DFT results

Formula	Symmetry	System	Method	Result
monoclinic Ge8 O24 Sn1 Zn7	Pm, monoclinic	-	r²SCANh	calculated band gap with SOC 1.15 eV; crystallographic density D$_{x}$ 6.77 g cm⁻³; energy relative to the most stable decomposition products 173 meV per atom
orthorhombic Al18 As1 N17	Fmm2, orthorhombic	-	r²SCANh	calculated band gap with SOC 2.32 eV; crystallographic density D$_{x}$ 3.39 g cm⁻³; energy relative to the most stable decomposition products 118 meV per atom
Ga27As26N	P1	-	HSE06	calculated band gap with SOC 0.96 eV
triclinic Mo1 Nb15 Ni8 O48	P1, triclinic	-	r²SCAN+U	calculated band gap with SOC 1.94 eV
cubic ordered Ga$_{0.875}$Al$_{0.125}$Sb	F$\bar{4}$3m, cubic	-	HSE06	calculated band gap with SOC 0.69 eV
triclinic Ag31 I1 N16 O16 S8	P1, triclinic	-	r²SCANh	calculated band gap with SOC 1.79 eV; crystallographic density D$_{x}$ 6.38 g cm⁻³; energy relative to the most stable decomposition products 423 meV per atom
monoclinic Ba24 F23 N8 Na1	Cm, monoclinic	-	r²SCANh	calculated band gap with SOC 0.73 eV; crystallographic density D$_{x}$ 4.94 g cm⁻³; energy relative to the most stable decomposition products 66 meV per atom
triclinic Ag15 Al16 In1 S8 Se24	P1, triclinic	-	r²SCANh	calculated band gap with SOC 1.40 eV; crystallographic density D$_{x}$ 4.70 g cm⁻³; energy relative to the most stable decomposition products 51 meV per atom
triclinic Lu5 O18 Pb1 Y6	P1, triclinic	-	HSE06	calculated band gap with SOC 2.25 eV
triclinic Cd7 Cu1 In1 Mg23 O32	P1, triclinic	-	r²SCANh	calculated band gap with SOC 1.50 eV; crystallographic density D$_{x}$ 4.13 g cm⁻³; energy relative to the most stable decomposition products 128 meV per atom
rhombohedral Bi7 K8 O24 Sb1	R3, rhombohedral	-	HSE06	calculated band gap with SOC 2.85 eV; crystallographic density D$_{x}$ 5.62 g cm⁻³; energy relative to the most stable decomposition products 1 meV per atom
orthorhombic Ba6 Ca2 Hg1 O18 Se3	Immm, orthorhombic	-	HSE06	calculated band gap with SOC 2.62 eV; crystallographic density D$_{x}$ 6.54 g cm⁻³; energy relative to the most stable decomposition products 71 meV per atom
TaMo4ReS12	P-6	-	HSE06	calculated band gap with SOC 1.07 eV
monoclinic Au3 Li1 O15 Sr10	Cm, monoclinic	-	HSE06	calculated band gap with SOC 2.01 eV
monoclinic B2 Ba2 Ca1 N4	C2/m, monoclinic	-	HSE06	calculated band gap with SOC 3.20 eV
monoclinic Ag4 As1 Hg4 O16 V3	P2, monoclinic	-	HSE06	calculated band gap with SOC 2.54 eV
Pb8Zr5Ti3O24	Pm	-	HSE06	calculated band gap with SOC 3.35 eV; crystallographic density D$_{x}$ 7.87 g cm⁻³; energy relative to the most stable decomposition products 44 meV per atom
Zn28PdO30	Cm	-	HSE06	calculated band gap with SOC 2.12 eV; crystallographic density D$_{x}$ 5.70 g cm⁻³; energy relative to the most stable decomposition products 36 meV per atom
monoclinic Hg1 O32 Sn8 Sr15	Pm, monoclinic	-	r²SCANh	calculated band gap with SOC 3.66 eV; crystallographic density D$_{x}$ 5.99 g cm⁻³; energy relative to the most stable decomposition products 28 meV per atom
monoclinic Al1 Mg15 Se8 Te8	Cm, monoclinic	-	HSEsol	calculated band gap with SOC 2.14 eV; energy relative to the most stable decomposition products 64 meV per atom
monoclinic As7 Mg16 N24 Re1	Pm, monoclinic	-	r²SCANh	calculated band gap with SOC 1.88 eV; energy relative to the most stable decomposition products 18 meV per atom
K4Ba4Bi4HfSn3O24	I-42m	-	HSE06	calculated band gap with SOC 0.78 eV
trigonal As23 B24 Sb1	P31m, trigonal	-	HSE06	calculated band gap with SOC 1.64 eV
cubic As2 O12 Pb1 Sc2 Sr3	Pn$\bar{3}$m, cubic	-	HSE06	calculated band gap with SOC 5.13 eV
triclinic Al1 As2 Cs1 S4 Se1	P1, triclinic	temperature: 300, carriers: electrons, doping: 19	r²SCAN's bands with HSE06's correction to the gap (with spin-orbit coupling)	calculated band gap with SOC 2.69 eV
TlCuZn12S14	P1	-	r²SCANh	calculated band gap with SOC 1.77 eV; crystallographic density D$_{x}$ 4.47 g cm⁻³; energy relative to the most stable decomposition products 12 meV per atom
trigonal As1 B17 N18	P3m1, trigonal	-	HSE06+D3	calculated band gap with SOC 4.59 eV; crystallographic density D$_{x}$ 2.29 g cm⁻³; energy relative to the most stable decomposition products 91 meV per atom
tetragonal Mg38 O39 Pb1	I4/m, tetragonal	-	HSE06	calculated band gap with SOC 4.14 eV
monoclinic Ag16 Cd8 Pb1 S8 Se24 Si7	Cm, monoclinic	-	HSEsol	calculated band gap with SOC 1.11 eV; crystallographic density D$_{x}$ 5.51 g cm⁻³; energy relative to the most stable decomposition products 42 meV per atom
Y4(P2Se6)3	P321	-	HSE06	calculated band gap with SOC 2.25 eV; crystallographic density D$_{x}$ 3.57 g cm⁻³; energy relative to the most stable decomposition products 23 meV per atom
rhombohedral Ag1 Li3 Se8 Y4	R$\bar{3}$m, rhombohedral	-	HSE06	calculated band gap with SOC 2.30 eV
triclinic Cu1 Mo7 N32 Tc1 Zn23	P1, triclinic	-	r²SCANh	calculated band gap with SOC 1.66 eV; energy relative to the most stable decomposition products 18 meV per atom